Simulation summary

Within r²SCAN, Ca3Cu2Ga9 (space group Immm) is found to have an average Bader charge of Ca of 1.34 e, an average Bader charge of Cu of -0.27 e and an average Bader charge of Ga of -0.39 e.
Within r2SCAN+rVV10, K2Hf(OH)6 (space group R-3) is found to have an average Bader charge of K of 0.86 e, an average Bader charge of Hf of 2.79 e, an average Bader charge of O of -1.37 e and an average Bader charge of H of 0.61 e.
Within r²SCAN, SrCu3Si (space group P4/nmm) is found to have an average Bader charge of Sr of 1.37 e, an average Bader charge of Cu of -0.33 e and an average Bader charge of Si of -0.39 e.
Within r²SCAN, Ca2Ni7AlP3 (space group I-4m2) is found to have an average Bader charge of Ca of 1.38 e, an average Bader charge of Ni of -0.31 e, an average Bader charge of Al of 1.84 e and an average Bader charge of P of -0.82 e.
Ca2AgGe (space group P4/mmm) was studied in r²SCAN, where its average Bader charge of Ca equals 1.34 e, its average Bader charge of Ag equals -1.14 e and its average Bader charge of Ge equals -1.54 e.
Within r2SCAN+rVV10, BaSrRhGa (space group R3m) is found to have an average Bader charge of Ba of 0.92 e, an average Bader charge of Sr of 0.81 e, an average Bader charge of Rh of -1.45 e and an average Bader charge of Ga of -0.28 e.
Within r²SCAN, Ho2ZrS5 (space group Pnma) is found to have an average Bader charge of Ho of 1.97 e, an average Bader charge of Zr of 2.18 e and an average Bader charge of S of -1.23 e.
Ca8Pd2Au3 (space group Cmmm) was studied in r²SCAN, where its average Bader charge of Ca equals 1.29 e, its average Bader charge of Pd equals -2.30 e and its average Bader charge of Au equals -1.91 e.
Mg3Pd12In (space group P4/mmm) was studied in r²SCAN, where its average Bader charge of Mg equals 1.62 e, its average Bader charge of Pd equals -0.48 e and its average Bader charge of In equals 0.85 e.
CaAu11Si (space group C2/m) was studied in r²SCAN, where its average Bader charge of Ca equals 1.54 e, its average Bader charge of Au equals -0.23 e and its average Bader charge of Si equals 0.96 e.
LiGaF4 (space group Cmmm) was studied in r²SCAN, where its average Bader charge of Li equals 0.92 e, its average Bader charge of Ga equals 2.20 e and its average Bader charge of F equals -0.78 e.
Within r²SCAN, NiRh2S2 (space group Ibam) is found to have an average Bader charge of Ni of 0.36 e, an average Bader charge of Rh of 0.29 e and an average Bader charge of S of -0.47 e.